Calculated properties

formula, system, functional, remark, result
CH₃CH₂I on Mo(110) with 5.3 preadsorbed I atoms per nm², surface cell area 1.12 nm², rev-vdW-DF2, this method missed its lab check on clean surfaces, ΔE_ads (negative for stable adsorption) -0.77 eV; ΔΔE_ads vs. clean surface (positive = weaker binding) 0.64 eV
"Ti(OiPr)4 adsorbed on Ge(100)-(2×1), with one Cl on each dimer atom", "molecular adsorption, coverage 0.39 nm⁻²", r²SCAN+rVV10, not checked against measurements, binding energy to the surface (negative if bound) -0.77 eV